{"compound": "a-In–Ga–Zn–O with cation ratio In:Ga:Zn = 1:4:1", "system": "In atom (neighbours O at 2.02, 2.11, 2.13, 2.15 and 2.29 Å; nearest metal Ga at 2.91 Å; 5.43 Å from the defect) at an O vacancy holding one H (charge 0; as H on metal; the missing O was bonded to 1 In and 2 Ga; nearest metals Ga at 1.7 Å, Ga at 1.9 Å, In at 2.4 Å, Ga at 3.4 Å and Zn at 3.5 Å)", "method": "r²SCAN", "remark": "a learned potential made the glass; it may ionize in a larger cell; this form is never the stable one in HSE06", "s-orbital spin population in the atom's PAW sphere [electrons]": 0.007, "on-site p spin magnetisation within the PAW radius [electrons]": 0.002, "net spin of d character in the atom's projector augmented-wave sphere [electrons]": 0.001}
{"compound": "amorphous InGaZnO4", "system": "H atom (neighbours Zn at 1.70 Å (which has 4 O), Zn at 1.86 Å (4 O); nearest O at 2.69 and 2.71 Å) at an O vacancy holding one H (charge 0; as H on metal; the missing O was bonded to 1 In, 1 Ga and 2 Zn; nearest metals Zn at 2.0 Å, Zn at 2.0 Å, Ga at 2.5 Å, In at 2.6 Å and Ga at 3.3 Å)", "method": "LAK on r2SCAN geometries", "remark": "a learned potential made the glass; this form is never the stable one in HSE06", "s-orbital spin population in the atom's PAW sphere [electrons]": 0.002}